DFT (r2SCAN) gives a dilute Si dopant in Ca1 Ga4 in C2/m (remark: it replaces Ga; with a chemical potential of -0.17 eV for the replaced atom) an enthalpy of solution from the pure element of 0.46 eV.
DFT (r2SCAN) gives a dilute As solute in B20 FeGe in P213 (remark: it replaces Ge; with a chemical potential of 0.0 eV for the replaced atom) an enthalpy of solution from the pure element of 0.13 eV.
DFT (r2SCAN) predicts that a dilute Sc dopant in Rh3 Y7 in P63mc (remark: it replaces Y; with a chemical potential of -0.11 eV for the replaced atom) has an enthalpy of solution from the pure element of -0.14 eV.
DFT (r2SCAN) gives a dilute As dopant in MnP-type nickel monosilicide in Pnma (remark: it replaces Si; with a chemical potential of -0.31 eV for the replaced atom) an enthalpy of solution from the pure element of 0.43 eV.
DFT (r2SCAN) predicts that a dilute Sn dopant in D023-ZrGa3 (remark: it replaces Ga; with a chemical potential of -0.16 eV for the replaced atom) has an enthalpy of solution from the pure element of 0.33 eV.
DFT (r2SCAN) gives a dilute Ga dopant in L10 manganese aluminum (remark: it replaces Al; with a chemical potential of -0.6 eV for the replaced atom) an enthalpy of solution from the pure element of -0.43 eV.
DFT (r2SCAN) gives a dilute Ge dopant in C40 tantalum disilicide in P6222 (remark: it replaces Si; with a chemical potential of -0.22 eV for the replaced atom) an enthalpy of solution from the pure element of 0.29 eV.
DFT (r2SCAN) gives a dilute Co dopant in ε-diiron nitride in P-31m (remark: it replaces Fe; with a chemical potential of -0.04 eV for the replaced atom) an enthalpy of solution from the pure element of 0.16 eV.
DFT (r2SCAN) predicts that a dilute Sn dopant in Al1 Co2 Si2 in P-3m1 (remark: it replaces Si; with a chemical potential of -0.2 eV for the replaced atom) has an enthalpy of solution from the pure element of 1.49 eV.
DFT (r2SCAN) predicts that a dilute Al dopant in C5 Y4 in Pbam (remark: it replaces C; with a chemical potential of -0.58 eV for the replaced atom) has an enthalpy of solution from the pure element of 1.53 eV.
DFT (r2SCAN) predicts that a dilute La dopant in Si1 Ti5 in R32 (remark: it replaces Si; with a chemical potential of -2.14 eV for the replaced atom) has an enthalpy of solution from the pure element of 2.12 eV.
DFT (r2SCAN) gives a dilute Y dopant in Rh4 Si5 in P21/m (remark: it replaces Rh; with a chemical potential of -1.63 eV for the replaced atom) an enthalpy of solution from the pure element of 0.18 eV.